DFT results

Compound & Symmetry & System & Theory & Result & lab value \\
\hline
Y2FeZnC & P4/mmm & - & HSEsol & DOS near E$_{F}$ (about ±0.4 eV) 0.323 states/eV per atom & - \\
rutile SnO$_{2}$ & P4$_{2}$/mnm, No. 136 & - & r²SCAN & κ$_{l}$,avg (300 K) 44.09 W/mK; lattice contribution to the thermal conductivity normal to the c axis at 300 K 37.59 W/mK; c-axis lattice thermal conductivity at 300 K 57.10 W/mK; mean phonon thermal conductivity κ$_{ph}$ at 300 K, excluding phonon-isotope scattering 46.59 W/mK & thermal conductivity 30.3 W/(m K) (ceramic, 311 K, 98% SnO2, bulk density 6.62 g/cm3), thermal conductivity 55 W/(m K) (rutile, in the basal plane), thermal conductivity 51.4 W/(m K) (tetragonal, single crystal, along c, 298 K, laser flash) \\
SnGeC$_{4}$ & P3m1, No. 156 & - & r²SCAN & DOS near E$_{F}$ (about ±0.4 eV) 0.163 states/eV per atom & - \\
V$_{3}$HfSi$_{2}$C$_{2}$ & P3m1, No. 156 & - & PBEsol & bulk modulus 204 GPa & - \\
ZnSiAs$_{2}$ & R3m, No. 160 & +2% equibiaxial strain in (11-20), other strain components zero & WC & DOS near E$_{F}$ (about ±0.2 eV) 0.153 states/eV per atom; ⟨v$_{F}$⟩ 4.174 10⁵ m/s & - \\
Mg$_{2}$NaKP$_{2}$ & P4mm, No. 99 & - & r²SCAN & computed min. direct gap 2.036 eV & - \\
ZnCuRuZr & Pmmm, No. 47 & - & rev-vdW-DF2 & DOS near E$_{F}$ (about ±0.2 eV) 0.715 states/eV per atom; ⟨v$_{F}$⟩ 3.688 10⁵ m/s & - \\
InLaSe$_{2}$ & P2$_{1}$/m, No. 11 & - & HSE12 & computed min. direct gap 2.015 eV & - \\